At the DFT-r2SCAN level, an O atom (bonded to 1 In and 2 Ga; 3.65 Å from the defect) at an O vacancy holding two H (charge +2; as one H on metal and a hydroxyl; the missing O was bonded to 1 Ga and 2 Zn; nearest metals Ga at 2.1 Å, Zn at 2.2 Å, Zn at 2.5 Å, Zn at 3.3 Å and Ga at 3.9 Å) in low-density a-InGaZnO$_4$ (ρ = 5.53 g/cm³) (remark: such values missed their lab check; a learned potential made the glass) shows a ¹⁷O C_Q of 4.47 MHz and a quadrupolar asymmetry parameter η$_Q$ of 0.49.